Compound  Symmetry  System  Method  Remark  Total energy with respect to the R-3c structure [meV atom⁻¹]
ferroelectric LiNbO3  R3c  -  DFT (LDA)  -  -25.67
LaAgO3  R-3c  relaxed from R3c  DFT-PBE  -  0.00
LaAlO3  I4/mcm  -  DFT-PBEsol  -  0.20
YAlO3  I4/mcm  -  PW91  doubtful: it includes the strain energy of another functional's geometry  20.94
InF3  P321  -  DFT-PBEsol  -  14.63
A-type Y2O3  -  -  DFT-r2SCAN  -  7.50
CoF3  Pm-3m  -  MACE-MPA-0 (machine-learned potential)  -  15.12
perovskite LaInO3  -  -  optB88-vdW  doubtful: it includes the strain energy of another functional's geometry  -48.52
In2O3  Pnma  -  revPBE+D3(BJ)  doubtful: it includes the strain energy of another functional's geometry  174.2
cubic perovskite NaMoO3  -  -  DFT-PBE  doubtful: it includes the strain energy of another functional's geometry  6.59
rhombohedral LaGaO3  R-3c  relaxed from R3c  revPBE  -  0.00
ilmenite NaBiO3  -  -  DFT-r2SCAN  -  -51.29
CaIrO3-type Ga2O3  Cmcm  -  DFT-PBEsol  -  246.2
LaCuO3  Pm-3m  started as Pm-3m  DFT (LDA)  doubtful: it includes the strain energy of another functional's geometry  10.65
YTiO3  Pm-3m  -  vdW-DF2  doubtful: it includes the strain energy of another functional's geometry  205.3
ScAlO3  P4/mbm  -  DFT-PBEsol  doubtful: it includes the strain energy of another functional's geometry  136.7